Simulation summary

## CaNi₂Sb₂Zr (R3m, rhombohedral), (112̄0) slab, 8.7 Å thin film
DFT-LDA results
ionisation energy: 4.00 eV